α-cristobalite SiO2(101) with 4.9 single silanols per nm², band of the antisymmetric Si-O stretch of O bonded to two Si and Y (one mode per cell) at the reacting site before the step Y-O-H* + HfCl4 → Y-O-HfCl3* + HCl (earlier: YCp3 binds at O-H and loses Cp as CpH, then H2O replaces the grafted group's Cp with OH, releasing CpH (twice)), 1.6 nm² cell; rev-vdW-DF2 (remark: one OH had gained or lost an atom beforehand, which the equation doesn't show); mean length of the stretching bonds: 1.651 Å